Crystal  Method  Remark  Formation energy (against Hf(s), CH4(g), NH3(g) and H2(g)) [eV]
Hf(N(CH3)2)(NH3)Cp adsorbed on Hf/N-terminated HfN(100)  RPBE//rev-vdW-DF2  the same calculation in rev-vdW-DF2 missed its lab check  7.83